{"compound": "wurtzite-type AlN with Sc substituting 50% of the cations in c-axis-oriented columns", "system": "no applied stress or strain, Al24Sc24N48 cell, mono-domain", "method": "DFT (LDA)", "remark": "uncertain, as one strain is very soft; functionals disagree widely", "piezoelectric strain coefficient d33 [pm/V]": 188.2}
{"compound": "gaseous RuMeF", "system": "name: fluoro(methyl)ruthenium", "method": "ωB97M-V//ωB97X-D3(BJ)", "remark": "a structure keeps a stray imaginary mode", "Ru 5s character of the excess-electron orbital in the relaxed anion [%]": 48, "Ru 4d character of the excess-electron orbital in the relaxed anion [%]": 42, "C 2p character of the excess-electron orbital in the relaxed anion [%]": 7, "root-mean-square orbital radius r_rms of the excess electron (relaxed anion) [angstrom]": 1.8}
{"compound": "silanol-terminated alpha-cristobalite SiO2 (101) surface, 4.9 OH nm⁻², all single silanols", "system": "etch step (*NH)2(*O)SiF + HF(g) + H2O(g) → (*NH)(*O)SiF2···*NH2 + H2O(g) (HF adding across the Si-N back bond, with H2O as the proton's relay; NH in place of two of the site's O neighbours), lateral cell area of 1.63 nm²", "method": "r2SCAN+rVV10", "ΔE_ZPE for the barrier measured from the adsorbed state [eV]": -0.03, "change in zero-point energy from the separated reactants to the transition state [eV]": 0.16, "ZPE correction to the coadsorption energy of the two reactant molecules before reaction [eV]": 0.20, "ZPE(separated products) − ZPE(separated reactants) [eV]": 0.17}
{"compound": "tetragonal HfO2:Ce (P42/nmc, Ce at 6.25% of cations)", "system": "lattice-matched to the polar phase's (001) plane under -1% biaxial strain, own minimum-energy orientation, cation disorder from a single Hf30Ce2O64 SQS", "method": "r2SCAN+rVV10", "remark": "not checked against measurements", "shortest cell edge in the pseudocubic setting [angstrom]": 4.996, "intermediate pseudocubic lattice constant [angstrom]": 5.093, "longest pseudocubic lattice parameter [angstrom]": 5.199}